Compound	System	Method	Remark	Result
Nb at the Σ17 (530)[001] STGB in bcc Mo	replacing molybdenum 3.6 Å from the grain-boundary plane, one solute atom for every 0.87 nm²	r²SCAN	this method missed its lab check	segregation energy ΔE_seg from a bulk Mo substitutional site (negative if bound) 0.12 eV
Cl at the Mo/SiO2 coincidence phase boundary, (110) plane of Mo against the O-terminated (0001) plane of α-quartz SiO2	areal solute density 1/1.19 nm⁻², commensurate 17:6 surface cells, θ = 4.7°, ε(SiO2) = -0.9%, -4.3%	RPBE	not checked against measurements; an idealized interface, with no sites tried inside the SiO2; the partner has distorted	lowest segregation energy, referenced to a substitutional site in bulk Mo (negative values favour segregation) -3.75 eV
Cu at the Mo/β-Si3N4 coincidence phase boundary, (110) plane of Mo against (0001) plane of β-Si3N4	preferred interstitial site, one solute in every 1.05 nm², 15:2 surface cells coincident, 19.5° twist, Si3N4 lattice strained by 3.6% and 1.5%	r²SCAN	not checked against measurements; an idealized interface, with no sites tried inside the Si3N4	segregation energy ΔE_seg from a bulk Mo substitutional site (negative if bound) -0.43 eV
Al-segregated Mo(001)/TiN(001) coincidence interface	solute on an Mo site, 1.8 Å from the interface, 0.79 nm²/solute, 8:9 matched surface cells, rotated 45°, TiN strained by -0.7%/-0.7%	r²SCAN	not checked against measurements; an idealized interface, with no sites tried inside the TiN	segregation energy ΔE_seg from a bulk Mo substitutional site (negative if bound) -1.02 eV